monoclinic K2IrO4 (C2/m, No. 12), neutral v_Ir, 28-atom host supercell, chemical potentials taken from the elemental phases; r2SCAN; defect formation energy 7.61 eV